Simulation summary

[HSE06] FeIr2Rh (I4/mmm), (100) surface, 5.7 Å film (remark: doubtful: it includes the strain energy of another functional's geometry): surface formation energy = 2.89 J/m2